Al$_4$TeSe$_2$S (space group P3m1, no. 156) was studied in SevenNet-l3i5+D3(BJ) (machine-learned potential), where its wavenumber of the lowest-lying optical phonon at the Brillouin zone centre (negative if imaginary) equals 18.29 cm-1. Within MACE-MPA-0 (machine-learned potential), HfZrTa$_2$O$_8$ (space group Pmmm, no. 47) is found to have a wavenumber of the lowest-lying optical phonon at the Brillouin zone centre (negative if imaginary) of 42.74 cm-1. WPtS$_2$Te$_2$ (space group Cm, no. 8) was studied in PET-MAD-S 1.6 (machine-learned potential), where its wavenumber of the lowest-lying optical phonon at the Brillouin zone centre (negative if imaginary) equals 54.23 cm-1. Cs$_2$SiBrI$_5$ (space group I4mm, no. 107) was studied in PET-OMAD-S (machine-learned potential), where its wavenumber of the lowest-lying optical phonon at the Brillouin zone centre (negative if imaginary) equals 20.96 cm-1. Within DFT (LDA), a 2D form of CuBr$_2$ is found to have a wavenumber of the lowest-lying optical phonon at the Brillouin zone centre (negative if imaginary) of 53.15 cm-1. Fe$_4$Co$_3$Pd (space group Cmmm, no. 65) was studied in EAM (force field), where its wavenumber of the lowest-lying optical phonon at the Brillouin zone centre (negative if imaginary) equals 120.1 cm-1. In$_2$Al$_2$PSb$_3$ (space group Pmm2, no. 25) was studied in MACE-MPA-0+D3(BJ) (machine-learned potential), where its wavenumber of the lowest-lying optical phonon at the Brillouin zone centre (negative if imaginary) equals 41.90 cm-1. Within MACE-MPA-0 (machine-learned potential), AuSbSe$_2$ (space group C2/m, no. 12) (remark: doubtful: it relaxed to a cell whose proportions differ from the given one's by over 8%) is found to have a wavenumber of the lowest-lying optical phonon at the Brillouin zone centre (negative if imaginary) of 10.43 cm-1. SbB$_2$N$_3$ (space group P6$_3$/mcm, no. 193) was studied in rev-vdW-DF2, where its wavenumber of the lowest-lying optical phonon at the Brillouin zone centre (negative if imaginary) equals -140.3 cm-1. Within PET-MAD-S 1.6 (machine-learned potential), TaNbN$_2$ (space group Pmm2, no. 25) is found to have a wavenumber of the lowest-lying optical phonon at the Brillouin zone centre (negative if imaginary) of 85.31 cm-1. hcp La was studied in DFT-PBEsol, where its wavenumber of the lowest-lying optical phonon at the Brillouin zone centre (negative if imaginary) equals 34.09 cm-1. Within MACE-MPA-0+D3(BJ) (machine-learned potential), ZrTi5N4O6 (space group Cm) is found to have a wavenumber of the lowest-lying optical phonon at the Brillouin zone centre (negative if imaginary) of 101.0 cm-1. Mg$_2$SSe (space group R$\bar{3}$m, no. 166) ((11$\bar{2}$0)-plane biaxial strain: +2.4%, cell clamped out of plane) was studied in PET-OMat-S (machine-learned potential), where its wavenumber of the lowest-lying optical phonon at the Brillouin zone centre (negative if imaginary) equals 107.1 cm-1. As measured, unstrained BN (phase not stated) has a refractive index of 2.117 (at 589 nm, 4-coordinate polymorph). As measured, unstrained BN (zincblende, F-43m) has an electronic permittivity of 4.5. Within DFT-PBEsol, wurtzite BN ((11$\bar{2}$0)-plane biaxial strain: +1.6%, cell clamped out of plane) is found to have a wavenumber of the lowest-lying optical phonon at the Brillouin zone centre (negative if imaginary) of 464.3 cm-1, an orientationally averaged electronic relative permittivity ε$_r$,∞ of 4.683 and a long-wavelength refractive index n$_∞$ averaged over polarisation directions of 2.164. CdZnSeTe (space group Pmm2) was studied in PBE+D3(BJ), where its wavenumber of the lowest-lying optical phonon at the Brillouin zone centre (negative if imaginary) equals 29.59 cm-1. In the lab, SiO2 (phase not stated) shows an electronic permittivity of 2.3 (square of refractive index). Within DFT-PBEsol, SiO2 (space group P6322) is found to have a wavenumber of the lowest-lying optical phonon at the Brillouin zone centre (negative if imaginary) of -25.06 cm-1 and an orientationally averaged electronic relative permittivity ε$_r$,∞ of 2.163. tetragonal PtS ((100)-plane biaxial strain: +3%, cell clamped out of plane) was studied in GFN1-xTB (tight binding), where its wavenumber of the lowest-lying optical phonon at the Brillouin zone centre (negative if imaginary) equals 73.19 cm-1. L10 NiCu (-2.4% equibiaxial strain in (001)) was studied in DFT-PBE, where its wavenumber of the lowest-lying optical phonon at the Brillouin zone centre (negative if imaginary) equals 181.2 cm-1. cubic ScN (+3% equibiaxial strain in (001)) was studied in DFT-PBEsol, where its wavenumber of the lowest-lying optical phonon at the Brillouin zone centre (negative if imaginary) equals 200.3 cm-1. Within DFT-PBEsol, HfTaC$_2$ (space group P4/mmm, no. 123) is found to have a wavenumber of the lowest-lying optical phonon at the Brillouin zone centre (negative if imaginary) of 162.3 cm-1. Within DFT (LDA), RuSi$_2$ (space group Fm$\bar{3}$m, no. 225) is found to have a wavenumber of the lowest-lying optical phonon at the Brillouin zone centre (negative if imaginary) of 271.0 cm-1. Within MACE-MPA-0 (machine-learned potential), Ga$_2$BAs$_3$ (space group Imm2, no. 44) (-2% equibiaxial strain in (010)) is found to have a wavenumber of the lowest-lying optical phonon at the Brillouin zone centre (negative if imaginary) of 79.10 cm-1. Within PET-OMat-S (machine-learned potential), BiFe$_2$AlO$_6$ (space group R3, no. 146) is found to have a wavenumber of the lowest-lying optical phonon at the Brillouin zone centre (negative if imaginary) of 113.8 cm-1. Within PBE+D3(BJ), wurtzite CdSe (space group P6$_3$mc, no. 186) (-1.6% equibiaxial strain in (11$\bar{2}$0)) is found to have a wavenumber of the lowest-lying optical phonon at the Brillouin zone centre (negative if imaginary) of 27.23 cm-1.